{"formula": "lithium rhenium oxide LiReO₄", "sg": "P3₁21, No. 152", "case": "gap: HSE06, wavelength: 589, thickness: 500", "xc": "an independent-particle absorption spectrum (r2SCAN, shifted to HSE06's gap)", "Vd": 30.5}